1. SiMe4 adsorbed on hydroxylated rutile SnO2(110), with 4.7 terminal OH and 4.7 bridging OH per nm², associative (non-dissociative) adsorption at 0.78 nm⁻²: r2SCAN+rVV10 smallest interatomic distance between non-bonded adsorbate C and surface H atoms 2.43 angstrom